Computed values

formula, symmetry, method, remark, E_form [eV/atom], expt.
WMo7N8, P3m1, PBEsol, -, -0.6, -
HfWCoSi2, I-4m2, PBEsol, -, -0.4, -
Ag7CuNi4Sn4, Pm, MACE-MPA-0 (machine-learned potential), -, 0.0, -
Ni3GeSi, Cmcm, LAK, doubtful: it includes the strain energy of another functional's geometry, -0.2, -
Sc2AlN3, Immm, PBE, -, -1.6, -
Rb5AuSb2, R-3m, MACE-MPA-0 (machine-learned potential), -, -0.4, -
Ca2In2O5, Ima2, r²SCAN, -, -2.4, -
Mg2Zn3O5, Imm2, SevenNet-0 (machine-learned potential), -, -1.9, -
WMo2N3, P-6m2, RPBE, doubtful: it includes the strain energy of another functional's geometry, -0.1, -
ilmenite-type magnesium metatitanate, -, LDA, -, -3.4, formation enthalpy = -1576.2 kJ/mol
Ga4SnO8, C2/m, MACE-MPA-0 (machine-learned potential), -, -2.0, -
TaVH, Cm, PBE, -, -0.1, -
CdCuO2, P4/mmm, rev-vdW-DF2, -, -0.8, -
WSnTe4, P3m1, LDA, doubtful: it includes the strain energy of another functional's geometry, 0.2, -
LiHg2Si2, P4/mbm, r²SCAN, -, 0.3, -
Al6MoO12, R-3, PBEsol, -, -2.8, -
Ba3O2Se, P-3m1, r²SCAN, -, -2.6, -
In2MnFeO6, R3, PBE, not the ground state, -1.4, -
ZrSi3O8, P3, TPSS, doubtful: it includes the strain energy of another functional's geometry, -3.0, -
Ti4CoAl7, Imm2, PBE, -, -0.4, -
vacancy-ordered double perovskite K2PtBr6, Fm-3m, MACE-MPA-0 (machine-learned potential), -, -1.2, "formation enthalpy = -1040 kJ/mol, or -1.198 eV/atom (single crystal, 298 K)"
W3Mn, Pm-3n, PBEsol, doubtful, 0.1, -
Zn2AsBr, R3m, r²SCAN+D4+SOC, -, -0.5, -
KLaSi4, Pmmm, PBE, doubtful: it includes the strain energy of another functional's geometry, -0.2, -